Simulation summary

| formula | case | functional | remark | infrared intensity (per cell, field normal to the surface) [km/mol] |
|---|---|---|---|---|
| α-cristobalite SiO2(101) surface with 4.9 single silanol groups per nm² | band of the torsion of OH bonded to Si (one mode per cell) at the reacting site after the step O-HfBr3* + H → O-HfBr2* + HBr (earlier: HfBr4 binds at O-H and loses Br as HBr), 1.6 nm² surface cell | rev-vdW-DF2 | not checked against measurements; the product may have lower forms | 0.9 |